Computed values

According to hybrid DFT (HSE06), MgHgZn2Te4 (space group P3m1) has a CBM effective mass of 0.10 m0.
At the DFT (r2SCAN) level, In₃GaNAs₃(010) surface (space group Cm, No. 8) (slab thickness = 6.0 Å) shows a ⟨dNN⟩ of 2.298 Å, a geometric slab thickness excluding atomic radii of 4.896 Å and a separation of the closest pair of atoms of 1.846 Å.
According to DFT (PBEsol), SrMg₂AuGa (space group I4mm, No. 107) has an average volume per atom of 23.4 Å^3/atom.
According to DFT (PBEsol), MoNi₅ (space group P6̄2m, No. 189) has a C33 of 426.9 GPa, a C44 of 65.26 GPa, a polycrystalline Poisson's ratio ν (Hill average) of 0.344, a vL (polycrystal) of 6.144 km/s, a polycrystalline transverse sound velocity of 2.996 km/s and a Debye temperature ΘD from the average sound velocity of 449.5 K.
According to rev-vdW-DF2, an atomically thin sheet of AsP₅ (space group Cm, No. 8) (number of layers: 1) (remark: doubtful) has an ionization energy of 5.11 eV.
At the rev-vdW-DF2 level, SnMoSe3Te (space group Pm) shows an average volume per atom of 24.7 Å^3/atom.
At the HISS level, Ti₅Mo (space group Cmmm, No. 65) shows an average volume per atom of 16.8 Å^3/atom.
According to CAM-B3LYP, Al₅InP₂As₃Sb (space group Pmm2, No. 25) (remark: doubtful: it includes the strain energy of another functional's geometry) has a ΔH_mix relative to In₆P₂As₃Sb (Pmm2) and Al₆P₂As₃Sb (Pmm2) of 10.68 meV per atom.
At the r2SCAN+rVV10 level, MoGeO₂ (space group R3̄m, No. 166) shows a density of states N(E) averaged over approximately EF ± 0.2 eV of 0.321 states/eV per atom and a ⟨vF⟩ of 6.642 10⁵ m/s.
At the DFT (PBEsol) level, Nb₄Mn₅Al(110) surface (space group P4/mmm, No. 123) (slab thickness = 6.4 Å) shows a density of states N(E) averaged over approximately EF ± 0.2 eV of 0.979 states/eV per atom, an electron spin polarization in an energy window around EF of -48.68 % and a largest atomic spin magnetic moment of 2.218 μB.
According to DFT (r2SCAN), a Ni_Rh center (next to 8 Rh and 4 V) in VRh₆Ga (space group P4/mmm, No. 123) (sublattice concentration 1/24) has a density of states N(E) averaged over approximately EF ± 0.4 eV of 0.820 states/eV per atom.
According to DFT (r2SCAN), Mn₂ZnGa(110) surface (space group Fm3̄m, No. 225) (slab thickness = 6.2 Å) has an E_surf of 1.28 J m-2.
At the PET-OMAD-S (machine-learned potential) level, Cu₃AgSn₂S₄Se₂ (space group P1, No. 1) shows an average volume per atom of 21.5 Å^3/atom.
At the hybrid DFT (HSE06) level, Al substituting for Zn in Mg3Zn2 (space group C2/m) (1 in 12) shows a ΔE_sub of 0.26 eV.
According to hybrid DFT (HSE06), gadolinium oxytelluride(101) surface (space group I4/mmm, No. 139) (slab thickness = 11.2 Å) has a magnetic moment of 2.80 μ_B/atom.
According to hybrid DFT (HSE06), a (001) surface slab of Ni₂AuCu₈ (thickness t ≈ 11 Å (ordered-cell indices), Ag substitution at the outermost Cu sites) has a density of states N(E) averaged over approximately EF ± 0.2 eV of 0.273 states/eV per atom.
At the DFT (r2SCAN) level, a neutral V interstitial in BaInVF6 (space group P3m1) (27-atom cell) shows a largest host-atom relaxation distance of 1.907 Å.
At the DFT (r2SCAN) level, CsKLi₂TiSe₄ (space group P2, No. 3) shows an average volume per atom of 29.5 Å^3/atom.
According to DFT (r2SCAN), a neutral V_Zn center in Zr₃PdZn₂ (space group P4/mmm, No. 123) (24-atom supercell) has a density of states N(E) averaged over approximately EF ± 0.4 eV of 0.798 states/eV per atom.
According to DFT (r2SCAN), a neutral V_Cr center (14-fold site) in Mo₄Cr₅ (space group I4/mmm, No. 139) (27-atom supercell) has a mean outward NN displacement Δr around the defect of 0.006 Å and a largest host-atom relaxation distance of 0.089 Å.
According to hybrid DFT (HSE06), V₅MnSi₂ (space group P4̄m2, No. 115) (remark: doubtful: the average over energy may be far from the value at the Fermi level itself, and can even change the other way) has a density of states N(E) averaged over approximately EF ± 0.4 eV of 0.425 states/eV per atom.
At the MACE-MPA-0 (machine-learned potential) level, thortveitite-type manganese(II) diarsenate(110) surface (slab thickness = 5.2 Å) (remark: not the ground state) shows an E_surf of 0.51 J m-2.
According to vdW-DF3-opt2, a (112̄0) surface slab of ScTlGeCl₆ (thickness t ≈ 10 Å (ordered-cell indices), I substitution at the outermost Cl sites) has a calculated energy gap of 2.80 eV.
At the DFT (r2SCAN) level, ordered W₀.₂₅Mo₀.₇₅(110) surface (space group Fm3̄m, No. 225) (slab thickness = 4.4 Å) shows a ⟨dNN⟩ of 2.551 Å, a geometric slab thickness excluding atomic radii of 2.062 Å and a separation of the closest pair of atoms of 2.549 Å.